First-principles data

compound	space group	system	functional	E_vac − E_VBM [eV]
As2Mg5Si	R-3m	(0001) face	DFT-r2SCAN	3.6